## Ti at the Σ13 symmetric tilt grain boundary of fcc Cu with boundary plane (431) and tilt axis [-111], one solute per 0.98 nm² of boundary area
RPBE results
remark: the same calculation in r2SCAN missed its lab check
segregation energy at the most stable site, relative to a substitutional site in bulk Cu (negative = favorable segregation): -0.49 eV